First-principles data

- Pb2InSe2Br (P3m1): r2SCAN with spin-orbit coupling Rashba parameter at the VBM (r2SCAN) 1.53 eV Å, valley splitting energy at the top of the valence band with the r2SCAN meta-GGA 0.000 meV
- lead hafnate (P4mm, No. 99): r2SCAN with spin-orbit coupling Rashba parameter at the VBM (r2SCAN) 0.30 eV Å, valley splitting energy at the top of the valence band with the r2SCAN meta-GGA 0.000 meV
- Ag₃TeI (Cc, No. 9): r2SCAN with spin-orbit coupling Rashba parameter at the VBM (r2SCAN) 1.85 eV Å, valley splitting energy at the top of the valence band with the r2SCAN meta-GGA 0.000 meV
- gold cyanide (P6mm, No. 183): r2SCAN with spin-orbit coupling Rashba parameter at the VBM (r2SCAN) 0.28 eV Å, valley splitting energy at the top of the valence band with the r2SCAN meta-GGA 0.000 meV